DFT results

Within ωB97X-D3(BJ), the complex formed between WO$_2$Cl$_2$ and CH$_3$ prior to the gas-phase abstraction yielding WO$_2$Cl and CH$_3$Cl (doublet state) is found to have an interatomic distance R(W-Cl) for the bond cleaved during the reaction of 2.28 Å, a Mayer bond order for the tungsten–chlorine bond that undergoes cleavage in the reaction of 1.05, a C-Cl bond distance (bond that forms during the reaction) of 3.15 Å and a MBO of the C–Cl bond that forms in the reaction of 0.00.
Within ωB97X-D3(BJ), gaseous WCl3Br (name: bromotrichlorotungsten) is found to have a r(W-Cl) (center to ligand) of 2.243 Å, a W–Br distance of 2.383 Å, an angle Br-W-Cl of 109 ° and a bond angle ∠(Cl–W–Cl) of 110 °.
Within ωB97X-D3(BJ), the gas-phase reaction WCl5 + cyclo[CH2SiH2CH2SiH2] → W(CH2SiH2CH2SiH2Cl)Cl4 (second reactant: a molecular model of a carbosilane ring of two Si; surface modeled: a low-k organosilicate) is found to have a length of the reacting W–Cl bond in the first reactant of 2.30 Å, a Mayer bond index for the W-Cl bond that reacts in the first reactant of 1.10, a Hirshfeld atomic charge on tungsten in reactant 1 of 0.51 e, a Si–C bond length (reacting bond, second reactant) of 1.89 Å, a Mayer bond order of the reacting Si-C bond in the second reactant of 1.03 and a Hirshfeld charge of the reacting Si atom in the second reactant of 0.34 e.
the reactant complex (RC) of WCl$_5$(g) + SiF(OH)(OSiH$_3$)$_2$(g) → W(OSiF(OSiH$_3$)$_2$)Cl$_4$(g) + HCl(g) (doublet; second reactant: a molecular model of a silanol beside a fluoride; surface modeled: silica) was studied in ωB97X-D3(BJ), where its interatomic distance R(W-Cl) for the bond cleaved during the reaction equals 2.31 Å, its Mayer bond order for the tungsten–chlorine bond that undergoes cleavage in the reaction equals 1.06, its interatomic distance R(H-O) for the bond cleaved during the reaction equals 0.97 Å, its Mayer bond order for the hydrogen–oxygen bond that undergoes cleavage in the reaction equals 0.89, its W-O bond distance (bond that forms during the reaction) equals 2.20 Å and its MBO of the W–O bond that forms in the reaction equals 0.37.
gaseous WClBr2⁻ (quintet, anion of: dibromochlorotungsten) was studied in ωB97X-D3(BJ), where its W–Cl distance equals 2.355 Å, its r(W-Br) (center to ligand) equals 2.512 Å, its bond angle ∠(Br–W–Br) equals 93 °, its smallest Br–W–Cl valence angle equals 133 ° and its max. bond angle Br-W-Cl equals 134 °.
Within ωB97X-D3(BJ), gas-phase ligand exchange between WCl$_6$ and Zn(C$_2$H$_5$)$_2$ to form W(C$_2$H$_5$)Cl$_5$ and Zn(C$_2$H$_5$)Cl is found to have a length of the reacting W–Cl bond in the first reactant of 2.27 Å, a Mayer bond index for the W-Cl bond that reacts in the first reactant of 1.17, a Hirshfeld atomic charge on tungsten in reactant 1 of 0.57 e, a Zn–C bond length (reacting bond, second reactant) of 1.96 Å, a Mayer bond order of the reacting Zn-C bond in the second reactant of 0.97 and a Hirshfeld partial charge on the Zn atom of the second reactant of 0.48 e.
Within PBE0-D3(BJ), gaseous WCl2(OiPr)4 is found to have an interatomic distance between the central tungsten atom and the chlorine atom of the ligand of 2.416 Å, an interatomic distance between the central tungsten atom and the oxygen atom of the ligand of 1.843 Å, an IAO atomic charge at the W centre of 1.84 e and a net atomic charge of the central tungsten atom by Bader partitioning of 3.06 e.
Within ωB97X-V, the product complex for the gas-phase ligand-exchange reaction WCl$_5$ + AlH$_3$ → WHCl$_4$ + AlH$_2$Cl (doublet state) is found to have an interatomic distance R(W-Cl) for the bond cleaved during the reaction of 4.30 Å, a Mayer bond order for the tungsten–chlorine bond that undergoes cleavage in the reaction of 0.00, an interatomic distance R(Al-H) for the bond cleaved during the reaction of 2.67 Å, a Mayer bond order for the aluminum–hydrogen bond that undergoes cleavage in the reaction of 0.03, a W-H bond distance (bond that forms during the reaction) of 1.68 Å and a MBO of the W–H bond that forms in the reaction of 0.90.
Within ωB97X-D3(BJ), the TS of the ligand exchange WOCl$_4$(g) + SiH(CH$_3$)$_3$(g) → WH(O)Cl$_3$(g) + SiCl(CH$_3$)$_3$(g) (reaction path with 2S+1 = 1) is found to have a W-Cl distance (breaking bond) of 2.55 Å, a W-Cl Mayer bond order (breaking bond) of 0.55, a Si-H distance (breaking bond) of 1.74 Å, a Si-H Mayer bond order (breaking bond) of 0.32, a r_W–H (forming bond) of 1.77 Å and a W–H Mayer bond order (forming bond) of 0.55.
Within ωB97X-D3(BJ), the protonolysis reaction WCl5 + (CH3)2NNH2 → W(CH3N(CH3)NH)Cl4 + HCl in the gas phase is found to have a length of the reacting W–Cl bond in the first reactant of 2.30 Å, a Mayer bond index for the W-Cl bond that reacts in the first reactant of 1.10, a Hirshfeld atomic charge on tungsten in reactant 1 of 0.51 e, a H–N bond length (reacting bond, second reactant) of 1.01 Å and a Mayer bond order of the reacting H-N bond in the second reactant of 0.99.
Within ωB97X-D3(BJ), an intermediate of the gas-phase ligand exchange WCl5 + AlI3 → WCl4I + AlClI2 (doublet, with both the old and the new bonds) is found to have an interatomic distance R(W-Cl) for the bond cleaved during the reaction of 2.53 Å, a Mayer bond order for the tungsten–chlorine bond that undergoes cleavage in the reaction of 0.52, an interatomic distance R(Al-I) for the bond cleaved during the reaction of 2.59 Å, a Mayer bond order for the aluminum–iodine bond that undergoes cleavage in the reaction of 0.73, a W-I bond distance (bond that forms during the reaction) of 2.81 Å and a MBO of the W–I bond that forms in the reaction of 0.67.
Within ωB97X-D3(BJ), the pre-reaction adduct for gas-phase formation of W(OSiH$_2$OSiH$_2$OH)Cl$_4$ and HCl from WCl$_5$ and HOSiH$_2$OSiH$_2$OH (doublet; second reactant: a molecular model of a pair of neighbouring silanols; surface modeled: silica) is found to have an interatomic distance R(W-Cl) for the bond cleaved during the reaction of 2.32 Å, a Mayer bond order for the tungsten–chlorine bond that undergoes cleavage in the reaction of 1.03, an interatomic distance R(H-O) for the bond cleaved during the reaction of 0.99 Å, a Mayer bond order for the hydrogen–oxygen bond that undergoes cleavage in the reaction of 0.83, a W-O bond distance (bond that forms during the reaction) of 2.15 Å and a MBO of the W–O bond that forms in the reaction of 0.42.